| formula | space group | system | functional | WF [eV] | experiment |
|---|---|---|---|---|---|
| tetragonal FeSb<sub>2</sub>O<sub>6</sub> | P4<sub>2</sub>/mnm | (112) surface plane | r2SCAN meta-GGA | 4.7 | - |
| CoBe3 | I4/mmm | (213) surface | r2SCAN meta-GGA | 4.6 | - |
| cubic Ta<sub>6</sub>AlSb | Pm-3 | (100) surface plane | DFT (PBEsol) | 4.2 | - |
| orthorhombic YCo<sub>3</sub> | Cmcm | (110) surface plane | r2SCAN meta-GGA | 3.2 | - |
| monoclinic Hf<sub>2</sub>TiN<sub>2</sub> | C2/m | (201) surface plane | r2SCAN meta-GGA | 2.8 | - |
| aluminum | - | (111) surface plane | r2SCAN meta-GGA | 4.1 | work function = 4.3 eV (single crystal, (111) face) |
| orthorhombic Sc<sub>3</sub>Ag<sub>4</sub>Al<sub>4</sub> | Immm | (001) surface plane | r2SCAN meta-GGA | 3.5 | - |
| triclinic MnGa<sub>2</sub> | P-1 | (1-10) surface plane | r2SCAN meta-GGA | 4.2 | - |
| hexagonal Pt<sub>3</sub>In<sub>2</sub> | P6<sub>3</sub>/mmc | (0001) surface plane | r2SCAN meta-GGA | 4.8 | - |
| orthorhombic ThNi<sub>5</sub>P<sub>2</sub> | Immm | (121) surface plane, without spin polarization | DFT (PBEsol) | 4.2 | - |
| rhombohedral Li<sub>6</sub>Pd<sub>2</sub>Si | R-3m | (21-31) surface plane | r2SCAN meta-GGA | 3.1 | - |